DFT results

According to r2SCAN meta-GGA, a neutral O vacancy in Ba2LaNbO6 (C2/m) (site 4i at 0.27 0 0.2, O-rich) has a formation energy of 6.65 eV.

According to r2SCAN meta-GGA, the full-Heusler Co2MnSn(100) surface (outermost layer half a plane of Co, subsurface MnSn) has a moment within spheres of topmost atoms (Co) of 1.83 μB.

According to r2SCAN meta-GGA, a substitutionally disordered alloy of YMg1−xAux (x = 0.267) (Pm-3m) has a mixing energy of 7.3 meV/atom, an interaction parameter of 0.074 eV per shared site, a density of 5.03 g/cm³ and a volume above Vegard's law of -0.6 %.

According to r2SCAN+rVV10 with HSE06 band edges, an I dopant on a Te site (ITe) in Bi3SbTe6 (R-3m) (Wyckoff site 3a, x = 0, y = 0, z = 0) has a transition level above valence band (+1/0) of 0.71 eV and a transition level below conduction band (+1/0) of 0.00 eV.

According to r2SCAN+rVV10 with HSE06 band edges, Sb on Te's site in InSiTe3 (P-31m) has a unpaired electrons (charge +1) of 0.00, a unpaired electrons (charge 0) of 1 and a unpaired electrons (charge -1) of 0.00.

At the PBE0 level, the Ti-Sr pair (TiHf–SrHf) in polar orthorhombic hafnium dioxide (Pca21) (remark: the host may rearrange around Sr_Hf–Ti_Hf(+2); the host may rearrange around Sr_Hf(+2)) shows a binding energy (positive if they attract) (Sr_Hf(+2) + Ti_Hf(0) → Sr_Hf–Ti_Hf(+2)) of 0.62 eV.

At the r2SCAN meta-GGA level, α-trizinc divanadate shows an energy above hull of 0.0 meV/atom, a cohesive energy of 4.96 eV/atom and a density of 4.91 g/cm³. In the lab, it shows a density of 5 g/cm³.

At the HSE06 hybrid DFT level, the Ta-Ca pair (TaZr–CaZr) in monoclinic zirconium oxide (P21/c) shows a transition level above valence band (-1/-2) of 4.95 eV and a transition level below conduction band (-1/-2) of 0.26 eV.

At the r2SCAN meta-GGA level, the Sr6BiAl(BO3)6(3-2-12) surface (R-3) (outermost layer half a plane of O, subsurface O, half a plane of O and O, from the bulk band edges) shows an ionization potential of 5.94 eV.

At the r2SCAN+U level, the beta-manganese(II) pyrovanadate(111) surface (C2/m) (outermost layer O, subsurface O) shows an outer atoms move out from slab middle (O) of -0.11 Å.

According to r2SCAN with HSE06 band edges, a S dopant on a F site (SF) in lithium hexafluoroantimonate(V) (LiSbF6) (R-3) (remark: further charges may be stable) has an emission width at 300 K (hole capture at charge -1) of 0.70 eV.

At the r2SCAN meta-GGA level, a (100) slab of scandium platinum germanide ScPtGe (Pnma) (outermost layer PtGe, subsurface PtGe) shows a work function of 4.82 eV.

At the r2SCAN meta-GGA level, a (001) slab of strontium thulium tantalum oxide Sr2TmTaO6 (P21/c) (outermost layer 2 O, subsurface TmTa and, on the other side, outermost layer O, subsurface 2 Sr) shows a mean surface energy of 1.25 J/m², a filled surface states above valence top of 0.88 eV and a mean tensile surface stress averaged over directions of 1.0 N/m.

At the r2SCAN with HSE06 band edges level, a Li dopant on a Cd site (LiCd) in stannite CCdTS shows a transition level above valence band (0/-1) of 0.06 eV and a transition level below conduction band (0/-1) of 1.00 eV.

According to r2SCAN meta-GGA, a (11-20) slab of calcium molybdenum oxide Ca3MoO6 (R-3) (outermost layer CaO (out of CaO2), subsurface 2 O, Ca, 2 O, 2 Mo, 2 O, Ca, 2 O, CaO2 and 2 Ca, from the bulk band edges) has an ionization potential of 5.80 eV.

At the r2SCAN with HSE06 band edges level, Mg on In's site in In2Ti2O7 (C2/m) shows a transition level above valence band (0/-1) of 1.01 eV and a transition level below conduction band (0/-1) of 3.85 eV.